compound  space group  functional  total magnetic moment per atom [Bohr magnetons per atom]
CoNi2Cl6  P-31m, trigonal  PBE  0.00
V3Mg2N5  P-1, triclinic  r2SCAN  0.00
Mn2O3 (manganese(III) oxide)  Pmmn, orthorhombic  r2SCAN+U  0.00
Ti2LaBaO6  Fm-3m, cubic  PBE  0.00
RhCrSbO6  P42nm, tetragonal  r2SCAN+U  0.22
rhombohedral lanthanum oxyfluoride  -  vdW-DF3-opt2  0.00
Ir3Ca5O12  P-62m, hexagonal  PBE  0.00
AlCuTi  Cmcm, orthorhombic  PBE  0.36